{"compound": "Ni2Si", "space_group": "Pnma", "system": "interstitial bromine atom, kick-out configuration with Br on the Si site, in equilibrium with 1 bar HBr and 1 bar H2, provided no compound precipitates", "method": "r²SCAN+rVV10 on rescaled r²SCAN geometries", "remark": "not checked against measurements; the whole cell distorts with the interstitial, so it may depend much on the cell's size; the small cell strains the interstitial, raising its energy", "log10 of the solubility in Br atoms per host atom (100 °C)": -114.0, "log10 of the solubility in Br atoms per host atom (400 °C)": -65.4, "log10 of the solubility in Br atoms per host atom (800 °C)": -42.8}
{"compound": "OsAl", "space_group": "Pm-3m", "system": "interstitial Br, under 1 bar of Br2, if no compound forms", "method": "RPBE on rescaled r²SCAN geometries", "remark": "not checked against measurements; the small cell strains the interstitial, raising its energy", "log10 of the solubility in Br atoms per host atom (100 °C)": -116.3, "log10 of the solubility in Br atoms per host atom (400 °C)": -66.7, "log10 of the solubility in Br atoms per host atom (800 °C)": -43.7}